First-principles data

crystal & space group & theory & DOS near EF (about ±0.4 eV) [states/eV per atom] \\
\hline
MgLu2B6 & No. 194 & DFT-HSE06 & 0.197 \\